Calculated properties

1. Σ29 (423)[11-2] symmetric tilt grain boundary in L12 Al3Sc: r²SCAN r_void,max (void center to nearest nucleus) 2.39 Å
2. single F dopant replacing a host atom 2.4 Å under the Al(111) surface, F relaxes off the site: BEEF-vdW on rescaled rev-vdW-DF2 geometries (remark: the same calculation in rev-vdW-DF2 missed its lab check on pure metals; metastable, as the impurity lies lower away from the site) incorporation energy of F in place of Al (F supplied by gaseous HF minus ½ H2, displaced atom going to crystalline Al) 0.16 eV, energy of the impurity at this site relative to the same kind of site 4.7 Å deep (negative means more stable here) -0.20 eV
3. self-trapped holes (a peroxide at charge +2) in amorphous Ga-Zn oxide (Ga:Zn = 1:5), on atoms within a few Å of an O site at the top of the valence band, originally bonded to Zn at 1.91 Å, Zn at 1.92 Å, Zn at 2.06 Å, Zn at 2.08 Å: HSE06 (relaxed in HSE06) (remark: a learned potential made the glass; not checked against measurements, and a related check on crystals missed; one site in one model; a lower form of another sort isn't counted) E_c − ε(+1/+2) 1.89 eV, E_c − ε(0/+1) 2.35 eV, ε(+1/+2) − E_v 0.65 eV, ε(0/+1) − E_v 0.19 eV
4. SiH adlayer on Si-terminated NiSi2(111), 1.15 nm² cell: RPBE//rev-vdW-DF2 (remark: not checked against measurements; lies above a mixture of thinner and denser layers in rev-vdW-DF2) ΔE_f per adsorbate at 3.5 nm^-2 vs. SiH4(g) and H2(g), mean -0.16 eV
5. freestanding Hf0.5Zr0.5O2 membrane with (011) faces and 8 cation layers, derived from the polar oIII polymorph (Pca2_1), polar axis c, Hf and Zr in alternate planes, in-plane lattice relaxed, with areas as cut, with 1 × (OH⁻ added on the positive face and H⁺ added on the negative face) per 37 Å² cell: r²SCAN+rVV10 (remark: not checked against measurements) interplanar spacing of cation planes 7 and 8, indexed from the surface the polarization points toward 1.628 Å
6. Sc-doped rutile TiO2 with 1 Sc replacing Ti and 1 interstitial H per 8 formula units, lowest arrangement found, stress-free, space group P1, the ideal rutile cell's axes a ≤ b, single domain at 0 K and fixed strain: LDA (remark: the same calculation in r2SCAN+rVV10 missed its lab check; undoped rutile TiO2 comes out much too soft) smallest eigenvalue of the static dielectric tensor 61.1, second-largest eigenvalue of the total (electronic + ionic) dielectric tensor 88.9, largest principal component of the total (electronic + ionic) static dielectric tensor 111
7. monoclinic gallia, V_Ga center, charge 0, spin 1/2, on the Ga site with 4 O at a mean 1.84 Å, about C1 symmetry, nucleus: Ga with 6 O at 1.92 to 2.20 Å, 2.2 Å from the atom with the most spin: r²SCAN on HSE06 geometries (remark: this charge is never the stable one) net spin within the atom's Voronoi cell -0.002 electrons
8. Zr(NEtMe)4 adsorbed on TiN(111), with a full layer of NH in the places of the next N, coverage 0.68 per nm², intact: rev-vdW-DF2 (remark: not checked against measurements; an idealized termination) E_slab+ads − E_slab − E_ads,free -0.82 eV
9. gaseous Si(nPr)Cl3⁺, doublet, cation of: trichloro(propyl)silane: ωB97X-D3(BJ) r(Si-C) (center to ligand) 2.120 Å, r(Si-Cl) (center to ligand) 1.983 Å, θ_min(C–Si–Cl) 101 deg, largest carbon–silicon–chlorine bond angle 104 deg, angle Cl-Si-Cl 115 deg
10. Mo segregated to the Σ11 (113)[1-10] symmetric tilt GB in face-centred cubic Cu, substituting for Cu, 4.72 solute atoms per nm²: LDA + Landauer transport (remark: the same calculation in r2SCAN missed its lab check on pure metals' clean boundaries; what a magnetic solute adds depends strongly on the functional; the functionals differ on the solute's moment; may not be converged; its magnetic state is unsure) excess specific resistance relative to the clean boundary 1.06 fΩ m², AR 1.12 fΩ m², mean electron reflection probability 56.1 %, specific Landauer conductance (per unit area) 0.4990 ×10¹⁵ S/m²
11. the gas-phase dissociative electron attachment e⁻ + GeH2(NMe2)2 → GeH2(NMe2) + NMe2⁻: ωB97M-V//ωB97X-D3(BJ) (remark: not checked against measurements) thermochemical threshold at 0 K 2.50 eV
12. formation of Ir* and F* from IrF* on the Ir(111) surface with Si preadsorbed at an areal density of 16.5 nm⁻², 1.03 nm² cell: rev-vdW-DF2 (remark: the layer has a lower arrangement that the search missed; the barrier may be far too high, as the path may not begin at the reactant's lowest pose; the surface itself rearranges; counts from the reactant's rearranged layer; the top may be too high, as its layer is in a higher form than the reactant's; the layer is metastable) Ir–F distance in the transition state, breaking bond 2.09 Å, imaginary frequency of the transition state (magnitude, rigid slab) 23 cm^-1, q_Bader(ads) at the TS -1.79 e, E_ZPE(TS) − E_ZPE(IS) -0.02 eV
13. reaction Ru(EtCp)* + H* → Ru* + EtCpH* on Ru/Si-terminated CsCl-type RuSi(110), EtCpH: 1-ethylcyclopentadiene: harmonic transition-state theory on optB88-vdW//rev-vdW-DF2 (remark: the same calculation in rev-vdW-DF2 missed its lab check on barriers; the saddle has no imaginary mode on a rigid slab; close to its periodic image, so may depend on the cell's size; the saddle is only one stage's, and another may be higher; the barrier may be too low, as DFT didn't follow the whole path; DFT didn't follow the whole path) log10 of the forward rate constant in site⁻¹ s⁻¹ at 200 °C and unit coverages -17.2, log10 of the forward rate constant in site⁻¹ s⁻¹ at 300 °C and unit coverages -12.3, log10 of the forward rate constant in site⁻¹ s⁻¹ at 400 °C and unit coverages -8.9, common logarithm of the rate constant of the back reaction in s⁻¹ per site, at 300 °C and unit coverages 2.8
14. dissociative electron attachment to gas-phase FeOBr yielding Br⁻ and FeO: PBE0-D3(BJ)//ωB97X-D3(BJ) (remark: not checked against measurements; the double hybrid and the other functionals disagree) thermochemical threshold at 0 K 0.17 eV
15. methylated amorphous SiO2 (a model of SiOCH), with 2.8 Si-CH3 and 1.4 OH per nm², reaction O-H* + SiMe3(NMe2) → O-SiMe3* + HNMe2 (SiMe3(NMe2) = (dimethylamino)trimethylsilane), 1.45 nm² cell, gas at 10 Pa: transition-state theory on HSE06-D3(BJ)//r²SCAN+rVV10 (remark: not checked against measurements; one patch of a glass that a learned potential made; the slab may have a lower form) −k_B d ln k_des/d(1/T) of the gaseous product at 250 °C 0.35 eV, decadic logarithm of the rate constant for release of the gaseous product from the surface in s⁻¹ at 250 °C 12.3
16. amorphous HfO2 with 6.7 OH per 100 Å² of surface, reaction O-H* + Ru(EtCp)2 → O-Ru(EtCp)* + EtCpH (Ru(EtCp)2 = bis(ethylcyclopentadienyl)ruthenium) at a full inhibitor layer of ethanol (bound by EtOH + OH* → C2H5O* + H2O; 5.9 per nm²), less one molecule per cell,, 1.19 nm² cell, gas at 10 Pa: transition-state theory on rev-vdW-DF2//r²SCAN+rVV10 (remark: not checked against measurements; an unconfirmed saddle; one patch of a glass that a learned potential made; with estimated vibrations) log10(r_net / s⁻¹) per site at 150 °C, competing reactions neglected -26.8, log10(r_net / s⁻¹) per site at 250 °C, competing reactions neglected -21.2, log10(r_net / s⁻¹) per site at 350 °C, competing reactions neglected -17.8
17. CH2(ads) → CH(ads) + H(ads) on Si-terminated Mo5Si3(110): optB88-vdW//rev-vdW-DF2 (remark: the same calculation in rev-vdW-DF2 missed its lab check) forward barrier E_a,fwd, referenced to the adsorbed reactant 0.64 eV
18. pair of neutral Ge and Cs atoms in vacuum, lowest electronic state found, relative to the separate atoms: scalar-relativistic PBE0 (remark: not checked against measurements) energy relative to the separated atoms at R = 1.3 Å 64.23 eV, energy relative to the separated atoms at R = 1.4 Å 44.50 eV, energy relative to the separated atoms at R = 1.5 Å 30.79 eV, energy relative to the separated atoms at R = 1.6 Å 21.24 eV, energy relative to the separated atoms at R = 1.8 Å 9.956 eV, energy relative to the separated atoms at R = 2 Å 4.452 eV
19. the aqueous cleavage of the Si-O bond of Si(CH3)3-OSi(OH)3 (a cluster model of a silylated oxide or low-k film) by OH⁻ with N(CH3)4⁺, 3 further explicit waters, etchant at 1 mol/L, its parts already together, associative path: LC-ωPBE-D3(BJ)/SMD//B3LYP-D4 (remark: this method missed its lab check) relative Gibbs energy of the pre-reactive complex (25 °C, separated reactants as zero) -14.9 kJ/mol, Gibbs free energy of the first transition state (Si-O bond formation) relative to the separated reactants at 25 °C 71.8 kJ/mol, ΔG of the adduct intermediate with respect to the separate reactants at 25 °C 55.1 kJ/mol, ΔG of TS2 vs. separated reactants (Si–O cleavage, 25 °C) 56.4 kJ/mol, Gibbs energy ΔG of the post-reactive complex relative to the reactants at infinite separation (25 °C) -3.5 kJ/mol
20. gaseous Rh(py), name: (pyridine)rhodium: ωB97M-V//ωB97X-D3(BJ) (remark: not checked against measurements) IE_ad (rearranged cation structure) 6.04 eV
21. parallel-aligned InSe homobilayer with AbbA-BccB stacking order, under a vertical pressure of 1 GPa, sites lettered from the bottom, anions in capitals: optB86b-vdW (remark: not checked against measurements) valence band maximum with respect to the top-surface vacuum level -5.756 eV, E_CBM − E_vac (top side) -4.794 eV
22. ZnTe (space group F-43m), Ti on Zn's site: r²SCAN+rVV10 with HSE06 band edges (remark: this method missed its lab check on levels) 0–0 transition energy for electron capture starting from charge state +1 1.53 eV, relaxation energy E_rel (electron capture, initial charge +1) 0.15 eV, mean phonon energy of the q → q − 1 electron-capture transition with q = +1 21 meV, HR factor S, lower limit (e⁻ capture, charge state +1) 7.1, classical electron capture barrier for charge state +1 3.18 eV, luminescence band width at 300 K for capture of an electron by the defect with charge +1 0.21 eV
23. gaseous WF4(NH2)⁻, triplet, anion of: amidotetrafluorotungsten: ωB97M-V//ωB97X-D3(BJ) (remark: the singlet is spin-contaminated, so the true gap is probably about twice this) electronic energy of the singlet state with respect to the triplet state 0.27 eV
24. a-InGaZnO4 cooled at a rate of 3 × 10¹² K/s, O atom (bonded to 2 Ga and 1 Zn; 2.77 Å from the defect) at an O vacancy holding one H (charge +1; as H on metal; the missing O was bonded to 3 In and 1 Zn; nearest metals Zn at 2.0 Å, In at 2.0 Å, In at 2.7 Å, In at 3.1 Å and Ga at 3.3 Å): HSE06 on r²SCAN geometries (remark: such values missed their lab check; a learned potential made the glass) ¹⁷O NMR quadrupolar coupling parameter C_Q 2.87 MHz
25. missing oxygen atom in amorphous In-Ga oxide with an In-to-Ga atomic ratio of 1:1, 180-atom sample no. 5, Fermi level at the conduction band minimum, against ½O2: DD-PBE0 (remark: a learned potential made the glass; not checked against measurements) formation energy of the energetically most favourable site, charge +2 2.98 eV, formation energy of the energetically most favourable site, charge 0 2.61 eV
26. gas-phase reaction SiF3(OtBu) → SiF3 + OtBu: CCSD(T)//PBE0-D3(BJ) (remark: not checked against measurements) ΔH_diss(298 K) of the bond 542.1 kJ/mol
27. bare Mo(110), reaction BuPO3H2 → PC4H11O2* + O* (BuPO3H2 = butylphosphonic acid), 1.12 nm² cell, gas at 10 Pa: transition-state theory on optB88-vdW//r²SCAN+rVV10 (remark: r2SCAN+rVV10 missed its lab check on sticking probabilities; with estimated vibrations) log10 of the rate constant from the adsorbed state in s⁻¹ at 250 °C 6.2
28. otherwise H-terminated Si(110), band of the antisymmetric deformation of SiH3 bonded to Si (2 modes per cell) at the reacting site after the step Si2H6(g) → Si2H5* + H* (at two bonded surface atoms (bare Ge and bare Ge)), 1.3 nm² cell: GGA-PBEsol (remark: not checked against measurements; the product may have lower forms) IR band intensity per simulation cell (electric field along the surface normal) 41 km/mol
29. cubic gallium(III) arsenide, Ta_Ga center, neutral, 2 unpaired electrons: HSE (remark: from a small supercell, whose images affect the defect strongly) interatomic separation r(Ta-As) for the 4 As atoms closest to Ta 2.52 Å, Ta–As bond-stretching force constant (4 nearest As neighbours) 9.4 eV/Å²
30. RuO on the (0001) surface of ruthenium precovered with 3.9 oxygen atoms per nm², 1.02 nm² cell: optB88-vdW//rev-vdW-DF2 (remark: the same calculation in rev-vdW-DF2 missed its lab check on clean surfaces) energy of formation from Ru(s), H2O(g) and H2(g) 1.85 eV, coverage-induced change in adsorption energy from the clean surface (positive if weaker) 0.76 eV
31. GaAs (F-43m) at 6.25% Sn occupancy of the Ga site (1.4×10²¹ Sn atoms per cm³), periodic array of neutral dopants, at the undoped r2SCAN lattice, no spin-orbit coupling: r²SCAN (remark: the same calculation in HSE06 missed its lab check) Burstein–Moss shift of the undoped host at the same electron concentration in the rigid-band approximation 0.962 eV, electron optical mass (pristine host, rigid-band model, same carrier concentration) 0.234 m₀, unscreened plasma energy of the undoped host in the rigid-band approximation at the same electron concentration 2.84 eV
32. amorphous In-Ga-Zn oxide (In:Ga:Zn = 1:3:2), Ga atom (bonded to 4 O; 3.40 Å from the defect) at an O vacancy holding one H (charge -1; as H on metal; the missing O was bonded to 2 Ga and 1 Zn; nearest metals Zn at 1.2 Å, Ga at 1.8 Å, Ga at 2.2 Å, Zn at 3.1 Å and Zn at 3.6 Å): LAK on r²SCAN geometries (remark: such values missed their lab check; a learned potential made the glass; metals trap two of the electrons, and in HSE06 such forms are almost never as stable as charge +1; includes a lasting rearrangement of the glass) ⁷¹Ga quadrupolar coupling constant C_Q 11.8 MHz